Computed values

We ran DFT (r2SCAN) on the carbon interstitial (Cᵢ) in LuNi₄As₂ (space group #136) and found that its binding energy of a single interstitial C atom is -2.19 eV, its volume change on inserting one C atom is 12.7 Å³ and its change in total magnetization of the cell upon insertion of one C atom is 0.00 μB.
We ran DFT-LDA on the carbon interstitial (Cᵢ) in ZrNi₄Ge₂ (space group #136) and found that its binding energy of a single interstitial C atom is -1.64 eV, its volume change on inserting one C atom is 8.1 Å³ and its change in total magnetization of the cell upon insertion of one C atom is 0.00 μB.
We ran DFT (r2SCAN) on the carbon interstitial (Cᵢ) in Hf₆Ni₁₆Ge₇ (space group #225) and found that its binding energy of a single interstitial C atom is 1.49 eV, its volume change on inserting one C atom is 1.0 Å³ and its change in total magnetization of the cell upon insertion of one C atom is 0.00 μB.
When the carbon interstitial (Cᵢ) in Y₁₀Rh₃Pd₂₇ (space group #87) is calculated with DFT (r2SCAN), the binding energy of a single interstitial C atom is 1.01 eV, the volume change on inserting one C atom is 5.6 Å³ and the change in total magnetization of the cell upon insertion of one C atom is -3.72 μB.
When the carbon interstitial (Cᵢ) in PdPt₅ (space group #65) is calculated with DFT (r2SCAN), the binding energy of a single interstitial C atom is -1.47 eV, the volume change on inserting one C atom is 8.7 Å³ and the change in total magnetization of the cell upon insertion of one C atom is -3.54 μB.
We ran DFT (r2SCAN) on interstitial C in Ta4Mo2Ni16Ge7 (space group I4/mmm) and found that its binding energy of a single interstitial C atom is 1.92 eV, its volume change on inserting one C atom is -1.5 Å³ and its change in total magnetization of the cell upon insertion of one C atom is 1.79 μB.
We ran DFT (r2SCAN) on interstitial C in Y6Pd16Si7 (space group Fm-3m) and found that its binding energy of a single interstitial C atom is 0.40 eV, its volume change on inserting one C atom is -1.3 Å³ and its change in total magnetization of the cell upon insertion of one C atom is 0.00 μB.
We ran DFT (r2SCAN) on the carbon interstitial (Cᵢ) in TiFe₃Si₂ (space group #164) and found that its binding energy of a single interstitial C atom is -3.54 eV, its volume change on inserting one C atom is 11.6 Å³ and its change in total magnetization of the cell upon insertion of one C atom is 2 μB.
When interstitial C in Zr3Ni12In (space group P-4m2) is calculated with DFT (r2SCAN), the binding energy of a single interstitial C atom is -0.83 eV and the volume change on inserting one C atom is 7.1 Å³.